When trigonal CdMg₂O₆Zn₃ (#156) is calculated with MACE-MPA-0 (machine-learned potential), the B0 is 157 GPa.
When rhombohedral AlAs₂In₆P₅ (#160) is calculated with PET-OMAD-S (machine-learned potential), the B0 is 63 GPa.
We ran MEAM (force field) on rhombohedral Fe₃Mn (#166) and found that its B0 is 163 GPa.
When MgPbSeTe (R3m) is calculated with PBE, the B0 is 45 GPa.
We ran PBE on NiCuAl (P3m1) and found that its B0 is 133 GPa.
When triclinic Ge₃N₈SiZn₄ (#1) is calculated with MACE-MPA-0 (machine-learned potential), the B0 is 176 GPa.
When monoclinic CGe₉Sn₂ (#8) is calculated with GFN1-xTB (tight binding), the B0 is 71 GPa.
We ran MACE-MPA-0 (machine-learned potential) on monoclinic As₆Nb₃P₂Ta (#8) and found that its B0 is 150 GPa.